Computed values

[rev-vdW-DF2] substitutional defect N_O in an unsupported SnO sheet one monolayer thick (remark: such values missed their lab check): transition level above valence band (+1/0) = -0.06 eV, transition level below conduction band (+1/0) = 3.10 eV, transition level relative to the vacuum level (+1/0) = -5.64 eV, transition level above valence band (0/-1) = 1.02 eV, transition level below conduction band (0/-1) = 2.02 eV, transition level relative to the vacuum level (0/-1) = -4.56 eV
[ωB97M-V//ωB97X-D3(BJ)] loss of I⁺ from gas-phase RuI(CO)₄⁺ leaving neutral Ru(CO)₄ (remark: not checked against measurements; includes a large, rough spin-orbit shift): dissociation energy at 0 K = 4.81 eV
[rev-vdW-DF2] reaction NiCp(NO)(g) + Si2H6(g) → NiSi2(s) + CpH(g) + 5/2 H2(g) + NO(g) (remark: this method missed its lab check, putting depositions too far uphill): electronic reaction energy = -0.52 eV, reaction free energy with each gas at 1 bar (200 °C) = -1.96 eV, reaction free energy with each gas at 1 bar (300 °C) = -2.24 eV, reaction free energy with each gas at 1 bar (400 °C) = -2.52 eV
[HSE] wurtzite-type Al₀.₆₇Sc₀.₃₃N with gadolinium substituted on 2.08% of the cation sites, fully relaxed, single Al₃₁Sc₁₆GdN₄₈ SQS: static permittivity perpendicular to c (at fixed strain) = 9.42, static permittivity along c (at fixed strain) = 12.96
[r2SCAN+rVV10] free-standing (101) slab of polar orthorhombic (Pca21) ZrO₂ with 8 cation layers, polar c axis, coverage of 5 H₂O per 37 Å² on each face (remark: not checked against measurements; it may have no barrier to the lower form; only metastable): mean Bader charge of H2O bound to no cations (at the polarization's negative face) = 0.00 e, mean bond length of H2O bound to 1 cation (at the polarization's negative face) = 2.25 Å, mean Bader charge of H2O bound to 1 cation (at the polarization's negative face) = -0.02 e
[PBEsol on r2SCAN+rVV10 geometries] substitutional Mg on the Al site with a paired N vacancy at the 180° domain boundary on the (10-10) plane in wurtzite AlN, IDB* (zigzag) domain wall, defect charge +2, positions (0.333, 0.667, 0) and (-0.333, 0.333, 0) in units of the non-polar parent lattice vectors, 93 Å² of wall per defect (remark: not checked against measurements; uncorrected for its images' field, which can attract the wall): binding energy to the wall (positive if they attract) = 0.565 eV, size of its energy difference between the two domains = 0.000 eV
[r2SCAN+rVV10] perovskite CaTiO3 with 1 La for Ca and 1 Ga for Ti in 8 formula units, one quasi-random cell, stress-free (remark: not checked against measurements): energy relative to 0.875 perovskite CaTiO3 + 0.125 perovskite LaGaO3 = 16.3 meV per formula unit
[PBE0-D3(BJ) on r2SCAN+rVV10 geometries] a-SiCN:H with 39 at.% H (modeled as Si₃₆N₂₂C₂₈H₅₄), one N2 molecule, bottleneck of a single cell, ring of 12 Si + 5 C + 7 N, center 1.42 Å from nearest unperturbed host atom, min. contact N–H 2.06 Å (remark: not checked against measurements; the glass is a bond-switching model): barrier to permeation (highest point of the easiest path through the glass, relative to the free gas) = 1.39 eV, barrier to diffusion (highest point of the easiest path through the glass, relative to the lowest site) = 1.70 eV
[PBEsol ΔSCF on r2SCAN+rVV10 geometries] (0001) face of beta-Si₃N₄ bearing 6.0 NH₂ and 6.0 NH species per square nanometre, Se atom (in HSe, which has no bond to the surface; bonded to H; accepting 4 H bonds from N) of reacted H2Se (split into HSe (with no bond to the surface) and H (on N)), coverage = 0.67/nm2 (remark: its lab check passed, but had no case like this; its calibration, in a metal, may not carry over; other products may be lower): core-level Se 3d5/2 binding energy (from the vacuum level of the adsorbate-free surface, calibrated to one measured line) = 56.82 eV
[HSE] F_O in amorphous In-Ga-Zn-O (In:Ga:Zn = 3:1:2), at the oxygen site bound to zinc at 1.93 and 1.94 Å and to indium at 2.05 Å before defect formation (remark: a learned potential made the glass; not checked against measurements; one site in one model): reaction energy of filling the O vacancy (negative if favourable) (from ½F2, charge 0 when empty and +1 when filled, Fermi level at the conduction band minimum) = -4.35 eV, reaction energy of filling the O vacancy (negative if favourable) (from ½F2, charge +2 when empty and +1 when filled, Fermi level at the conduction band minimum) = -4.56 eV
[HSE06 on r2SCAN+rVV10 geometries] P42/nmc tetragonal ZrO₂, Gd on 12.5% of cation sites, compensating O vacancies on 3.12% of O sites, Zr₂₈Gd₄O₆₂ SQS supercell, one configuration, matched to the polar phase's (111) plane at 0% biaxial strain, own lowest-energy orientation (remark: not checked against measurements; the tetragonal cell is distorted, and is tetragonal only on average; 4f levels left out): calculated band gap (counting any defect levels) = 5.49 eV
[ωB97M-V//r2SCAN+rVV10 with a CCSD(T) cluster correction] hydrogen-covered silicon (001) 2×1 surface, reaction AsH3(g) + H* → AsH2* + H2(g) (exchange with a surface group; the two bonds swap partners) at a surface Ge atom next to Si, 2.36 nm² supercell (remark: not checked against measurements): adsorption energy before reaction (negative if bound) = -0.24 eV, reaction energy (from the separated reactants to the separated products) = -0.49 eV, reaction energy (from the separated reactants to the adsorbed products, before desorption) = -0.53 eV, desorption energy of the gaseous product = 0.04 eV
[r2SCAN+rVV10] perovskite BaTiO3, (001) film clamped to the lattice of SrVO3, space group P4mm (remark: not checked against measurements): strain energy relative to the stress-free cell = 180.2 meV per formula unit, mean in-plane stress (positive if tensile) = -10.6 GPa, imposed biaxial strain (positive if tensile) = -4.68 %
[r2SCAN-D4/SMD//B3LYP-D4 with no outer waters] aqueous conversion of [CoCl2(OH)(H2O)3] (octahedral, singlet) to [CoCl2(OH)(H2O)3] (octahedral, quintet) (remark: not checked against measurements; a closed shell was kept, though an open one is lower): standard Gibbs energy change at 25 °C = -2.2 kJ/mol
[TASK on r2SCAN geometries] InP (F-43m) with Si on 3.7% of the P sites (7.3×10²⁰ cm⁻³), periodic array of neutral dopants, at the undoped r2SCAN+rVV10 lattice, no spin-orbit coupling (remark: not checked against measurements): shift of the valence band edge on doping (aligned at the host's cores) = 0.212 eV, spectral weight kept by the valence band edge = 81 %, share of the valence band edge on Si = 8.8 %, shift of the conduction band edge on doping (aligned at the host's cores) = 0.080 eV, spectral weight kept by the conduction band edge = 95 %, share of the conduction band edge on Si = 0.6 %
[r2SCAN-D4//ωB97X-D3(BJ)] the gas-phase dissociative electron attachment e⁻ + AlH(OH)2 → AlH(OH)⁻ + OH (remark: not checked against measurements): thermochemical threshold energy at 0 K = 4.44 eV
[r²SCAN] MgO [Fm-3m], in tension along [111], other stresses relaxed (remark: past the first instability in r2SCAN): transverse strain (along [1-10], at 32.5% tensile strain) = 1.2 %, transverse strain (along [1-10], at 35% tensile strain) = 1.6 %, transverse strain (along [1-10], at 37.5% tensile strain) = 2.0 %, transverse strain (along [1-10], at 40% tensile strain) = 2.5 %, transverse strain (along [1-10], at 42.5% tensile strain) = 2.9 %, transverse strain (along [1-10], at 45% tensile strain) = 3.3 %
[RPBE//rev-vdW-DF2] the reaction cyclo[C(O)CHCHCHCHCHCHCH]* → cyclo[C(O)CCHCHCHCHCHCH]* + H* on Cu(111): activation barrier from the adsorbed reactant = 1.30 eV
[r²SCAN] In-Ga-Zn oxide (amorphous, 5:1:6 metal atomic ratio), O atom (neighbours Zn at 1.95 Å (which has 4 O), Zn at 1.97 Å (4 O), Zn at 1.99 Å (4 O), Ga at 2.10 Å (4 O); 2.45 Å from the defect) at interstitial H (charge -1; as H on metal; nearest metals Ga at 1.6 Å, Ga at 2.4 Å, Zn at 2.4 Å, Zn at 2.9 Å and In at 3.2 Å) (remark: not checked against measurements; a learned potential made the glass; usually not the lowest form at this charge; without the cell's charged background, about 0.2 eV higher per unit of positive charge; with the core hole its sign may differ): initial-state O 1s binding-energy shift (relative to its element's mean in the defect-free film) = 0.08 eV, initial-state O 1s binding-energy shift (relative to the same atom without the defect) = -0.70 eV
[HSE06 on r2SCAN geometries] amorphous InGaZnO4 (cooled at 3 K/ps), O atom (bonded to 2 In and 1 Ga; 2.90 Å from the defect) at interstitial H (charge +1; as a hydroxyl; nearest metals Zn at 2.3 Å, In at 2.7 Å, In at 2.7 Å, In at 2.8 Å and Zn at 3.0 Å) (remark: such values missed their lab check; a learned potential made the glass): quadrupole coupling C_Q of ¹⁷O = 4.94 MHz
[PBEsol ΔSCF on r2SCAN geometries] beta-Ga₂O₃ [C2/m], carbon at the oxygen position, charge -2, on the O site with 4 Ga at 1.87 to 2.07 Å, atom: O with 4 Ga at 1.81 to 2.32 Å, 2.8 Å from the defect (remark: such values missed their lab check): core-level O 1s binding-energy shift (relative to the same site in the perfect crystal) = -1.38 eV, core-level O 1s binding-energy shift (relative to the mean over O's sites in the perfect crystal) = -1.27 eV
[r2SCAN (VASP)] SiC [F-43m], substitutional Ge on the C site at the (111) intrinsic stacking fault, 0 charge state, referenced to the corresponding site in the bulk (remark: not checked against measurements): site energy (0.3 Å from the fault's middle towards the anion face, in hexagonal stacking) = -0.035 eV, site energy (2.2 Å from the fault's middle towards the cation face, in hexagonal stacking) = -0.019 eV, site energy (2.8 Å from the fault's middle towards the anion face, in cubic stacking) = -0.017 eV, site energy (4.7 Å from the fault's middle towards the cation face, in cubic stacking) = 0.003 eV, site energy (12.3 Å from the fault's middle towards the cation face, in cubic stacking) = 0.000 eV
[r²SCAN] W [Im-3m], unsupported nanowire of diameter 1.19 nm with its axis along [111], made, periodic cell of 19 atoms, current parallel to the wire, at 300 K (remark: not checked against measurements): ballistic conductance (Fermi level shifted by -0.2 eV) = 16.4 G₀, ballistic conductance (Fermi level shifted by -0.1 eV) = 16.2 G₀, ballistic conductance (Fermi level shifted by +0.1 eV) = 15.5 G₀, ballistic conductance (Fermi level shifted by +0.2 eV) = 13.7 G₀
[TASK on r2SCAN geometries] N-doped 4H-SiC (P6₃mc, 3.0×10²¹ cm⁻³, 6.25% of C sites substituted), dopants: neutral and periodic, site: quasi-cubic, neighbors: 4 Si, lattice: undoped r2SCAN, site symmetry: 3m, SOC: off (remark: not checked against measurements; another form is close in energy, and other methods may prefer it): shift of the valence band edge on doping (aligned at the host's cores) = -0.089 eV, spectral weight kept by the valence band edge = 92 %, share of the valence band edge on N = 0.9 %
[PBE0-D3(BJ)//ωB97X-D3(BJ)] reactant complex (RC) for the ligand-exchange reaction MoO₂Cl₂ + BH₃ → MoH(O)₂Cl + BH₂Cl in the gas phase, singlet spin state (remark: not checked against measurements): enthalpy at 298 K relative to the separated reactants = -92.6 kJ/mol
[PBEsol on HSE06 geometries] AlN, chlorine at the nitrogen position, charge +1, spin 1/2, about Cs symmetry, nucleus: Al with 4 N at 1.87 to 1.90 Å, 3.32 Å from the atom with the most spin (remark: the isotropic part lacks core polarization): isotropic ²⁷Al hyperfine coupling a = 53.4 MHz, axial ²⁷Al hyperfine coupling b (A∥ = a + 2b) = 1.16 MHz
[CCSD(T)//PBE0-D3(BJ)] the gas-phase reaction WCl5 + NH3 → WCl4(NH2) + HCl (remark: not checked against measurements; spin-orbit coupling is treated only roughly): reaction enthalpy at 298 K = -24.0 kJ/mol
[GGA-PBEsol] L21 Au₂ScAl (remark: not checked against measurements; the lattice has imaginary phonons at 295 K in one or more functionals): Fermi surface area summed over both spins = 30.1 Å⁻², mean Fermi velocity = 7.84 ×10⁵ m/s, density of states at the Fermi level = 0.482 states/(eV atom)
[r²SCAN] Si₂CN₄ [Aea2], chlorine in an interstitial position: distance from the Cl atom to its nearest neighbour, N (charge +1) = 1.78 Å, distance from the Cl atom to its nearest neighbour, N (charge 0) = 2.47 Å, distance from the Cl atom to its nearest neighbour, C (charge -1) = 1.94 Å
[r2SCAN on HSE06 geometries] C [Fd-3m], N on C's site next to a vacancy of C, charge -2, spin 1/2, about Cs symmetry: net spin on all the C atoms = 0.99 electrons, net spin on all the N atoms = 0.01 electrons
[ωB97X-D3(BJ)] intermediate in the gas-phase ligand metathesis Al(CH₃)₂Cl + AlI₃ → Al(CH₃)ClI + Al(CH₃)I₂, singlet, with both the reactant and the product bonds: Al-C distance (bond that the reaction forms) = 2.07 Å, Al-C Mayer bond order (bond that the reaction forms) = 0.73
[r2SCAN + Boltzmann transport with a constant relaxation time] Hf₆CoBi₂ [P-62m], cell and coordinates from the r²SCAN meta-GGA (remark: this method missed its lab check on Hall coefficients for a constant mean free path; so anisotropic that a polycrystal's value can lie far from the mean): ordinary weak-field Hall coefficient at 295 K (negative if electron-like) (field along a) = -1.96 ×10⁻¹⁰ m³/C, ordinary weak-field Hall coefficient at 295 K (negative if electron-like) (field along c) = 35.2 ×10⁻¹⁰ m³/C, ordinary weak-field Hall coefficient at 295 K (negative if electron-like) (averaged over directions) = 10.4 ×10⁻¹⁰ m³/C